First-principles data

the reaction CHNH* → CH* + NH* on Al/Cu-terminated θ-CuAl2(101)
functional: rev-vdW-DF2
r(C···N) of the scissile bond in the transition structure: 2.10 Å
ν‡ (magnitude of the imaginary frequency, fixed slab): 323 1/cm
transition-state net Bader charge of the adsorbate: -2.43 e
zero-point energy correction to the forward activation energy: -0.11 eV